crystal	case	method	breaking fluorine–hydrogen bond distance [Å]	F-H Mayer bond order (breaking bond)	forming Ru–F bond length [Å]	Ru–F Mayer bond order (forming bond)	forming Ru–H bond length [Å]	Ru–H Mayer bond order (forming bond)
gas-phase Ru(C6H6) + HF → RuH(C6H6)F oxidative addition transition state	via the spin-triplet route	ωB97X-D3(BJ)	1.33	0.31	2.14	0.40	1.63	0.60